With HSE06 hybrid DFT, we obtain for ordered K1.5Li0.5O (Ibam, no. 72) a mean atomic volume of 18.2 A^3/atom.

Calculations on FeRhO3 (R-3, no. 148) with r²SCAN with spin-orbit coupling in second variation yield a r2SCAN orbital moment on the atom with the largest magnetic moment of 0.028 μB.

With DFT (PBE), we obtain for CoCl2 (Cmce, no. 64) a magnetic moment of 0.00 μ_B/atom.

Calculations on LiZnSbO4 (C2/m, no. 12) with r2SCAN meta-GGA yield a theoretical density of 5.78 g/cm3, an E_compound − E_competing phases of 57 meV/atom and a cohesive energy Ec of 4.16 eV per atom.